Simulation summary

Calculations on the Mn_{Ga}-F_{i} complex in hexagonal GaN (charge 0, spin 3/2, about Cs symmetry, nucleus: Ga with 4 N at 1.93 to 1.96 Å, 3.19 Å from the atom with the most spin, mean of 2 alike) with r2SCAN on HSE06 geometries yield an e²qQ/h for ⁶⁹Ga of 6.74 MHz and a site spin magnetisation (Voronoi-cell integration) of 0.004 electrons.